DFT results

## stannite Cu2CdSiTe4 in I-42m, +1.5% biaxial strain in the (001) plane
GLLB-SC results
computed minimum direct band gap: 0.999 eV

## ordered TlCd₀.₅Zn₀.₅F₃ in No. 123, -1.2% isotropic strain within the (001) plane
HSE06 results
computed bandgap energy: 5.2 eV